First-principles data

| formula | system | theory | remark | gallium 2p core-level binding energy minus its mean value in the film without defects [eV] |
|---|---|---|---|---|
| amorphous InGaZnO4 of low density (5.53 g/cm³) | Ga atom (neighbours O at 1.88, 1.89, 1.92, 1.95 and 2.00 Å; nearest metal In at 2.90 Å), defect-free, quenched sample 3 | HSE06 ΔSCF on r²SCAN geometries | not checked against measurements; a learned potential made the glass | 0.14 |
| amorphous In-Ga-Zn-O (In:Ga:Zn = 4:2:3) | Ga atom (neighbours O at 1.84, 1.85, 1.90 and 1.90 Å; nearest metal In at 3.07 Å), defect-free, quenched sample 3 | LAK ΔSCF on r²SCAN geometries | not checked against measurements; a learned potential made the glass | -0.05 |